Simulation summary

crystal; space group; system; experiment; method; remark; result
manganese distannide; Fddd, orthorhombic; -; MnSn2 (tetragonal, I4/mcm): ordered moment = 2.3 μB (for Mn, neutron diffraction); PBE; not the ground state; "N(E) within ~0.4 eV of EF 0.661 states/eV per atom; spin polarization P close to the Fermi level -6.51 %; largest single-site spin moment (m_max) 2.470 μ_B"
titanium monosulphide; P63/mmc, hexagonal; -; -; PBEsol; -; N(E) within ~0.4 eV of EF 0.557 states/eV per atom
V2PBr; Amm2, orthorhombic; at 10 GPa; -; vdW-DF; -; "N(E) within ~0.4 eV of EF 0.924 states/eV per atom; largest single-site spin moment (m_max) 0.935 μ_B"
PdNi7Si4; P-3m1, trigonal; at 5 GPa; -; revPBE; -; N(E) within ~0.4 eV of EF 0.487 states/eV per atom
HfZr2TaN4; P3m1, trigonal; -0.5% biaxial strain in the (0001) plane; -; PBEsol; -; N(E) within ~0.4 eV of EF 0.320 states/eV per atom
ordered SnGe2Ta0.5Nb1.5Sb; I4mm, tetragonal; on the lattice of Bi2TaNb3Ge4Sb2; -; r²SCAN+rVV10; -; N(E) within ~0.4 eV of EF 0.328 states/eV per atom
Nb2WTaO8; Pmmm, orthorhombic; on the lattice of Nb2WVO8; -; r2SCAN; -; N(E) within ~0.4 eV of EF 0.472 states/eV per atom
NbSn3S8; Cmmm, orthorhombic; at 1.5 GPa; -; PBEsol; -; N(E) within ~0.4 eV of EF 0.420 states/eV per atom
Ti3Ta2Nb2N7; R3m, rhombohedral; -; -; LDA; -; N(E) within ~0.4 eV of EF 0.431 states/eV per atom
FeNiBi2; Cmmm, orthorhombic; -; -; LDA; -; "N(E) within ~0.4 eV of EF 0.889 states/eV per atom; spin polarization P close to the Fermi level -32.39 %; largest single-site spin moment (m_max) 2.383 μ_B"
Mn3Co6Ga2Sb; P-3m1; -; -; r2SCAN; -; "N(E) within ~0.4 eV of EF 0.516 states/eV per atom; largest single-site spin moment (m_max) 3.351 μ_B"
IrCu3Al8; C222; -; -; SCAN; -; N(E) within ~0.4 eV of EF 0.356 states/eV per atom
Ru2Cu5Al5; R3, rhombohedral; -; -; AM05; -; N(E) within ~0.4 eV of EF 0.441 states/eV per atom
TiPt3Al8; C222, orthorhombic; -; -; SCAN; -; N(E) within ~0.4 eV of EF 0.450 states/eV per atom
LiZnC12; P6/mmm, hexagonal; +1.6% biaxial strain in the (11-20) plane, other dimensions held; -; r2SCAN; -; N(E) within ~0.4 eV of EF 0.128 states/eV per atom
MoHf2C3; P63mc, hexagonal; +1.5% uniaxial strain along [11-20]; -; PBEsol; -; "N(E) within ~0.4 eV of EF 0.655 states/eV per atom; energy difference ΔE with respect to the unstrained lattice 0.660 meV per atom; tension-positive uniaxial stress 0.975 GPa"